Formula & Case & Method & Remark & Result \\
\hline
Zn on Hf's site near the interface of amorphous HfO2 on amorphous In3GaZn2O8 & 5.8 Å into the amorphous HfO2 from interface 2, at a site bonded to 6 O & TASK & one site in one model; the same calculation in HSE06 missed its lab check & trap energy E$_{T}$ − E$_{V}$ for the 0/-2 transition, with respect to the a-In$_{3}$GaZn$_{2}$O$_{8}$ valence band 0.29 eV \\
an O vacancy with added N near the interface of amorphous Al2O3 on amorphous In3GaZn2O8 & 5.2 Å into the amorphous Al2O3 from interface 1 & r2SCAN & one site in one model; one charge is only metastable; the same calculation in HSE06 missed its lab check & trap energy E$_{T}$ − E$_{V}$ for the 0/-1 transition, with respect to the a-In$_{3}$GaZn$_{2}$O$_{8}$ valence band 1.20 eV \\